* Ru (0001), bare, reaction HfCl4 → HfCl3* + Cl* at a full inhibitor layer of ethanol (bound by EtOH → C2H5O* + ½ H2; 5.7 per nm²), less one molecule per cell,, 1.57 nm² of surface per supercell: optB88-vdW//r2SCAN+rVV10 (remark: not checked against measurements; the inhibitors move aside, over an unknown barrier) adsorbed-product state energy with respect to the isolated reactants -2.75 eV
* reaction Mo(Cp)* + O* → Mo(cyclo[CCHCHCHCH])* + OH* on Mo(110): optB88-vdW//rev-vdW-DF2 (remark: this method puts whole depositions too far uphill) surface reaction energy ΔE, each adsorbate in its own cell 0.83 eV